## amorphous InGaZnO4 (cooled at 3 K/ps), In atom (with a share of the trapped electrons; neighbours O at 2.13, 2.15 and 2.16 Å; nearest metal Ga at 2.60 Å; 2.11 Å from the defect) at an O vacancy holding one H (charge -1; as H on metal; the missing O was bonded to 1 Ga and 3 Zn; nearest metals Zn at 2.0 Å, Ga at 2.0 Å, In at 2.1 Å, Zn at 2.8 Å and Ga at 2.9 Å)
r2SCAN results
remark: a learned potential made the glass; metals trap two of the electrons, and in HSE06 such forms are almost never as stable as charge +1
increase in s-electron count within the atomic sphere relative to the same atom without the defect: 0.16